Simulation summary

According to DFT-HSE06, Hg on the Sn site (HgSn) in rutile SnO2 (charge +1, spin 1/2, about C2h symmetry, nucleus: Sn with 6 O at 2.03 to 2.09 Å, 2.03 Å from the atom with the most spin, mean of 2 alike) (remark: the isotropic part lacks core polarization) has a smallest-magnitude principal value of the ¹¹⁹Sn hyperfine tensor of 183 MHz, an A(¹¹⁹Sn) principal value (middle in magnitude) of 187 MHz and a largest-magnitude principal value of the ¹¹⁹Sn hyperfine tensor of 191 MHz.
At the HSE06 on r²SCAN geometries level, an O atom (bonded to 2 In and 2 Ga; 3.08 Å from the defect) at an O vacancy holding one H (charge +1; as H on metal; the missing O was bonded to 2 In and 2 Ga; nearest metals In at 2.1 Å, Ga at 2.2 Å, Ga at 2.4 Å, In at 2.5 Å and Zn at 2.9 Å) in amorphous In-Ga-Zn oxide (In:Ga:Zn = 2:3:1) (remark: such values missed their lab check; a learned potential made the glass) shows a ¹⁷O C_Q of 3.51 MHz.
At the HSE06 on r²SCAN geometries level, an O atom (bonded to 3 Ga and 1 Zn; to 2 Ga and 1 Zn without the defect; 2.44 Å from the defect) at interstitial H (charge -1; as H on metal; nearest metals Ga at 1.6 Å, Ga at 2.3 Å, Ga at 2.6 Å, Ga at 3.0 Å and Ga at 3.2 Å) in amorphous Ga-Zn oxide (Ga:Zn = 5:1) (remark: such values missed their lab check; a learned potential made the glass; usually not the lowest form at this charge) shows a ¹⁷O C_Q of 3.49 MHz.
At the r²SCAN+rVV10 level, a Ta atom (bonded to 4 N, and to Ir of the surface) of intact adsorbed Ta(NtBu)(NEt2)3 on bare Ir(111) surface (at a coverage of 0.63/nm²) shows a length of the shortest tantalum–nitrogen bond of 1.92 Å, a largest bonded Ta–N distance of 2.31 Å, a d(Ta–Ir_surf) of 2.54 Å and a height z (z = 0 at the top heavy atom of the adsorbate-free surface) of 2.4 Å.
According to RPBE//r²SCAN+rVV10, the reaction Pd* + 2 Cl* + CH3OH(g) → Pd vacancy + PdCl(OCH3)(g) + HCl(g) at a top Pd atom (originally bonded to 4 Cl) on α-PdCl2(110) (1.55 nm² cell) (remark: r2SCAN+rVV10 missed its lab check on which materials etch) has a ΔE_overall per atom removed of 2.82 eV.
At the PBEsol on HSE06 geometries level, the Mn-O pair (MnGa–ON) in gallium nitride (GaN) (charge 0, spin 5/2, about Cs symmetry, nucleus: Ga with 4 N at 1.90 to 1.96 Å, 3.19 Å from the atom with the most spin, mean of 2 alike) shows a ⁶⁹Ga quadrupole coupling constant of -10.3 MHz and a N↑ − N↓ in the atom's Voronoi cell of 0.015 electrons.
According to DD-RSH-CAM, Ag on the Mg site (AgMg) in ordered Mg0.125Zn0.875Se (space group F-43m) (ordered alloy) (remark: a lower state may be missing; this method missed its lab check on levels) has a ZPL of the conduction-band-to-defect transition (initial charge state 0) of 2.35 eV, a Franck–Condon shift for electron capture at charge 0 of 0.20 eV, a ⟨ħω⟩ (e⁻ capture, initial q = 0) of 24 meV, a lower bound to the Huang-Rhys S factor for electron capture at a centre in charge state 0 of 8.5, a classical electron capture barrier for charge state 0 of 5.68 eV and a free-to-bound emission peak (radiative electron capture, initial q = 0) of 2.15 eV.
At the r²SCAN-D4//ωB97X-D3(BJ) level, the gas-phase dissociation Hf(OMe)4(py) → Hf(OMe)3(py) + OCH3 (py: pyridine) (remark: not checked against measurements) shows a bond dissociation energy at 0 K of 4.03 eV.